Computed values

1. hexagonal boron nitride, (B_N + Mg_B) complex, at the measured lattice, charge -1, atom: Mg with 3 N at 1.93 to 2.24 Å and 1 B at 2.31 Å, part of the defect: r²SCAN ΔSCF (remark: such values missed their lab check, which had only other elements; the frozen core may make Mg's shifts 10 to 20% too large) initial-state Mg 2p binding-energy shift with respect to the Mg_B defect with charge -1 1.71 eV